Computed values

At the r²SCAN+D3(BJ) level, PdSe2I6 (P-1, No. 2) (under an applied pressure of 4 GPa) shows an average volume per atom of 30.7 A^3/atom.
According to HSE12s, LaYPt2B2N2 (P4mm, No. 99) has a density of electronic states g(E) within roughly 0.2 eV on either side of the Fermi level of 0.211 states/eV per atom.
At the DFT-r2SCAN level, BaMgOPo (P63mc) shows a computed minimum direct band gap of 2.373 eV.
At the DFT-HSE06 level, LaYAgZn (F-43m, No. 216) shows a density of electronic states g(E) within roughly 0.2 eV on either side of the Fermi level of 0.681 states/eV per atom, an average band velocity magnitude at EF of 4.472 10⁵ m/s, an arithmetic mean of the Voigt and Reuss shear moduli of 27.00 GPa, a Young's modulus E in the Hill approximation of 69.76 GPa, an elastic stiffness c11 of 85.36 GPa and an elastic stiffness c12 of 41.20 GPa.